DFT results

At the vdW-DF3-opt1 level, HfO2 in Pbca shows an electron band mass of 0.92 m_0. At the TASK level, trigonal MgGeIn2O5 in P3m1 (in the unit cell of CdGeIn2O5) shows a theoretical band-gap energy of 1.84 eV.